formula; system; method; remark; total energy of the corresponding bulk phase relative to the bulk m-phase (P21/c) [meV per cation]
t-HfO2 (100) slab in vacuum (P42/nmc, 8 cation layers); top and bottom surfaces each with 1 × (3 O removed, 2 N put in their place) per 37 Å² in-plane cell, indices in the 3.6 × 3.6 × 5.2 Å basis; r²SCAN on r²SCAN+rVV10 geometries; not checked against measurements; 147.5
nonpolar o-phase (Pbcn) ZrO2 (111) film with 5 layers of metal ions and vacuum on both sides; Miller indices referred to a 5.0 × 5.6 × 5.2 Å cell, clean surface; one-shot HSE06 on r²SCAN+rVV10 orbitals and geometries; not checked against measurements; 108.6